* tetragonal Mg<sub>4</sub>CdS<sub>4</sub>Se [I-4m2, tetragonal], -3% biaxial strain in the (110) plane: DD-r²SCANH calculated VBM–CBM gap 4.56 eV
* orthorhombic Cu<sub>5</sub>Ti [Cmmm, orthorhombic]: r²SCAN+rVV10 calculated VBM–CBM gap 0.00 eV
* monoclinic Cu<sub>3</sub>Rh<sub>2</sub>IrMg<sub>6</sub> [C2/m, monoclinic], at 3 GPa: DFT-HSE06 calculated VBM–CBM gap 0.00 eV
* rhombohedral ZnCdMg<sub>2</sub>Se<sub>4</sub> [R3m, rhombohedral]: B1WC calculated VBM–CBM gap 2.20 eV
* orthorhombic Ga<sub>3</sub>AsN<sub>2</sub> [Cmc2<sub>1</sub>, orthorhombic]: DFT-HSE06 calculated VBM–CBM gap 2.33 eV
* LuHfN [P-6m2], on the lattice of ScHfN: DFT-PBEsol calculated VBM–CBM gap 0.00 eV
* NbSiSb [P4/nmm]: DFT-PBEsol calculated VBM–CBM gap 0.00 eV
* orthorhombic Hg<sub>4</sub>CdTe<sub>5</sub> [Imm2, orthorhombic]: r²SCAN0 calculated VBM–CBM gap 0.89 eV [measured: Hg0.8Cd0.2Te (alloy, F-43m): band gap = 0.16 eV (298 K, optical absorption)]
* orthorhombic V<sub>3</sub>CN<sub>2</sub> [Amm2, orthorhombic], on the lattice of Ta3CN2: DFT-r2SCAN calculated VBM–CBM gap 0.00 eV
* BaAl [I4/mmm]: DFT-HSE06 calculated VBM–CBM gap 0.00 eV
* cubic PbMo<sub>3</sub> [Pm-3n, cubic]: DFT-HSE06 calculated VBM–CBM gap 0.00 eV
* tetragonal MgCsP [P4/nmm, tetragonal]: DFT-PBEsol calculated VBM–CBM gap 1.27 eV
* InAlS3 [R3m], +2.25% biaxial strain in the (0001) plane, other dimensions held: M08-SO calculated VBM–CBM gap 4.87 eV
* monoclinic Cd<sub>3</sub>ZnS<sub>2</sub>Te<sub>2</sub> [Cm, monoclinic]: DFT-HSE06 calculated VBM–CBM gap 1.42 eV
* BeSe [P-3m1]: DFT (LDA) calculated VBM–CBM gap 2.69 eV [measured: BeSe (F-43m): band gap = 4.2 eV]
* Cd2Zn3S5 [R3m]: r²SCANh calculated VBM–CBM gap 2.46 eV
* trigonal B<sub>2</sub>Al<sub>4</sub>AsSb<sub>5</sub> [P3m1, trigonal], +4.5% shear strain between [0001] and [1-100]: DFT-r2SCAN (remark: doubtful: the gap is so narrow that the bands may be crossed or inverted) calculated VBM–CBM gap 0.04 eV
* triclinic HfNa<sub>2</sub>Cs<sub>2</sub>Se<sub>3</sub>S [P1, triclinic]: DFT-HSE06 calculated VBM–CBM gap 3.54 eV
* Al2Si2TeS [P2/m]: DFT (LDA) calculated VBM–CBM gap 0.79 eV
* GeSiCSn [Cc], at 5 GPa: DFT-r2SCAN calculated VBM–CBM gap 0.18 eV
* tetragonal PbCs<sub>2</sub>ClBr<sub>5</sub> [I4mm, tetragonal]: DFT-HSE06 calculated VBM–CBM gap 1.62 eV
* rhombohedral MoWO<sub>6</sub> [R3m, rhombohedral]: ωB97X calculated VBM–CBM gap 8.77 eV
* SrAuGe3 [I4mm], on the lattice of SrAuSn3: DFT-HSE06 calculated VBM–CBM gap 0.00 eV
* orthorhombic W<sub>3</sub>TaN<sub>4</sub> [Amm2, orthorhombic]: mBEEF calculated VBM–CBM gap 0.00 eV